First-principles data

With r²SCAN+D3(BJ), we obtain for a two-dimensional structure of hexagonal WSeTe (P63mc, No. 186) (1 layer) (remark: doubtful) an IP of 5.49 eV.

With MS2, we obtain for the (110) surface of zinc-blende AlAs (F-43m) (6.0 Å film) an IP of 5.58 eV. When AlAs (F-43m) is measured, the ionisation energy is 6 eV.

With r²SCAN, we obtain for a hexagonal indium nitride(11-20) slab (7.2 Å film) an IP of 5.45 eV.

Calculations on a two-dimensional structure of rhombohedral BiSbSe2Te (R3m, No. 160) (1 layer) with DFT-LDA yield an IP of 5.81 eV.

Calculations on a monoclinic InScAl2O6(001) slab (P21/c, No. 14) (5.1 Å film) with vdW-DF-cx yield an IP of 6.54 eV.

Calculations on a sheet of BiBr3 (C2/m) (2 layers) with PBE+D4 yield an IP of 7.08 eV.

Calculations on a zircon-type BVO(110) slab (10.5 Å film) with HSE yield an IP of 8.69 eV.

With GGA-PBE, we obtain for a rhombohedral Li4PCl(11-20) slab (R-3m, No. 166) (6.3 Å film) an IP of 3.99 eV.

Calculations on the (0001) surface of ilmenite-type MgSnO3 (R-3) (13.9 Å film) with GGA-PBE yield an IP of 5.95 eV.

Calculations on Ge-site Al in a sheet of SnGeSSe3 (25% Al) with HSE (remark: doubtful) yield an IP of 6.33 eV.

Calculations on a two-dimensional structure of CdSbO3 with GGA-PBEsol yield an IP of 6.16 eV.

Calculations on Ti-site Sn in a sheet of titanium trichloride (TiCl3) (25% Sn) with GGA-PBE yield an IP of 5.33 eV.

With HSE06@PBE, we obtain for the (11-20) surface of Mg2SSe (R-3m) (5.6 Å film) an IP of 5.21 eV.

With PBE+D3(BJ), we obtain for a two-dimensional structure of monoclinic WMoS2Se2 (Cm, No. 8) (2 layers) (remark: doubtful) an IP of 5.13 eV.

Calculations on a tetragonal In5As4Sb(100) slab (I-4m2, No. 119) (4.4 Å film) with GGA-PBEsol yield an IP of 4.84 eV.

Calculations on the (11-20) surface of MgInAlO4 (R3m) (5.0 Å film) with GGA-PBE yield an IP of 5.60 eV.